Calculated properties

At the PET-OMAD-S (machine-learned potential) level, Sr3AsP [P3m1, #156] shows an energy of mixing ΔE_mix (reference states: Sr3P2 and Sr3As2, both in space group P-3m1) of 2.702 meV/atom.